Simulation summary

formula; space group; system; functional; remark; engineering strain at the peak of the tensile stress–strain curve [%]
platinum dialuminide (PtAl2); Fm-3m, #225; cubic fluorite phase, [111] tensile loading, zero lateral and shear stresses; PBEsol; "not checked against measurements; in r2SCAN an instability sets in before the peak"; 32.5
tantalum mononitride (TaN); P-6m2, #187; structure type WC, tensile axis ∥ [10-10], other σ_ij = 0; r2SCAN; not checked against measurements; 20
silicon carbide (SiC); F-43m, #216; stretched along [111], otherwise unconstrained; PBEsol; not checked against measurements; 15
indium(III) arsenide (InAs); F-43m, #216; stretched along [110], otherwise unconstrained; r2SCAN; not checked against measurements; 22.5
zirconium mononitride (ZrN); Fm-3m, #225; stretched along [100], otherwise unconstrained; RPBE; "not checked against measurements; in r2SCAN an instability sets in before the peak"; 12.5
germanium monotelluride (GeTe); R3m, #160; polar rhombohedral structure, in tension along [10-10], other stresses relaxed; r2SCAN; "not checked against measurements; the functionals may not fail in the same way; the crystal gives way abruptly"; 2.1
germanium (Ge); Fd-3m, #227; stretched along [111], otherwise unconstrained; r2SCAN; not checked against measurements; 17.5
nickel monosilicide (NiSi); Pnma, #62; structure type MnP, lattice parameters b < a < c, [010] tensile test under uniaxial stress conditions; RPBE; "not checked against measurements; not well converged with the k-mesh, so an early peak may not be real"; 17.5
tantalum metal (Ta); Im-3m, #229; stretched along [110], otherwise unconstrained; PBEsol; "not checked against measurements; in r2SCAN an instability sets in before the peak"; 35
Rh; Fm-3m; in tension along [100], other stresses relaxed; PBEsol; "not checked against measurements; in r2SCAN an instability sets in before the peak"; 32.5
tungsten disilicide (WSi2); I4/mmm, #139; C11b crystal, stretched in the [100] direction, cell otherwise free to relax; r2SCAN; "not checked against measurements; in r2SCAN an instability sets in before the peak"; 15.7
silicon dioxide (SiO2); P3121, #152; α-quartz structure, uniaxial tension along [10-10], all other stress components relaxed; r2SCAN; "not checked against measurements; another distortion may set in much earlier; the crystal gives way abruptly"; 43.8
titanium (Ti); P63/mmc, #194; stretched along [2-1-10], otherwise unconstrained; r2SCAN; "not checked against measurements; in r2SCAN the structure is unstable, or nearly so, even before it's strained; sensitive to the electronic smearing; earlier instabilities weren't tested"; 6.2
MoSi2; I4/mmm; C11b structure, in tension along [110], other stresses relaxed; PBEsol; "not checked against measurements; in r2SCAN an instability sets in before the peak"; 22.5
purple gold (AuAl2); Fm-3m, #225; cubic fluorite phase, [110] tensile loading, zero lateral and shear stresses; RPBE; not checked against measurements; 20
carbon (C); P63/mmc, #194; graphite-type structure, uniaxial tension along [10-10], all other stress components relaxed; rev-vdW-DF2; not checked against measurements; 20
CaF2; Fm-3m; fluorite-type structure, in tension along [111], other stresses relaxed; PBEsol; "not checked against measurements; in r2SCAN an instability sets in before the peak"; 15
indium (In); I4/mmm, #139; body-centred tetragonal structure, in tension along [110], other stresses relaxed; RPBE; "not checked against measurements; in r2SCAN the structure is unstable, or nearly so, even before it's strained; the functionals may not fail in the same way; earlier instabilities weren't tested; the crystal gives way abruptly"; 20.3
Al; Fm-3m; in tension along [211], other stresses relaxed; RPBE; "not checked against measurements; in r2SCAN an instability sets in before the peak"; 17.5
indium(III) phosphide (InP); F-43m, #216; stretched along [221], otherwise unconstrained; RPBE; not checked against measurements; 17.5
BTO (BaTiO3); P4mm, #99; tetragonal perovskite structure, in tension along [100], other stresses relaxed; RPBE; "not checked against measurements; in r2SCAN the structure is unstable, or nearly so, even before it's strained; earlier instabilities weren't tested"; 25
aluminum nitride (AlN); P63mc, #186; wurtzite phase, under uniaxial tensile stress in the [2-1-13] direction; PBEsol; not checked against measurements; 22.5
gallium(III) phosphide (GaP); F-43m, #216; stretched along [100], otherwise unconstrained; r2SCAN; not checked against measurements; 32.5
zinc(II) oxide (ZnO); P63mc, #186; wurtzite phase, under uniaxial tensile stress in the [2-1-10] direction; r2SCAN; not checked against measurements; 17.5
gallium(III) nitride (GaN); P63mc, #186; wurtzite phase, under uniaxial tensile stress in the [2-1-10] direction; RPBE; not checked against measurements; 27.5
tantalum trialuminide (TaAl3); I4/mmm, #139; D022 structure, in tension along [110], other stresses relaxed; PBEsol; not checked against measurements; 17.5
NiAl; Pm-3m; in tension along [110], other stresses relaxed; RPBE; "not checked against measurements; in r2SCAN an instability sets in before the peak"; 20
TiAl; P4/mmm; L10 structure, in tension along [001], other stresses relaxed; RPBE; "not checked against measurements; in r2SCAN an instability sets in before the peak"; 35
boron nitride (BN); P63/mmc, #194; layered hexagonal structure, in tension along [0001], other stresses relaxed; r²SCAN+rVV10; not checked against measurements; 15
iridium (Ir); Fm-3m, #225; stretched along [111], otherwise unconstrained; r2SCAN; "not checked against measurements; in r2SCAN an instability sets in before the peak"; 17.5
gallium(III) arsenide (GaAs); F-43m, #216; stretched along [211], otherwise unconstrained; PBEsol; not checked against measurements; 18.8
Ga2O3; C2/m; β-gallia-type structure, axes b < c < a, β = 104°, in tension along [101], other stresses relaxed; RPBE; not checked against measurements; 8.3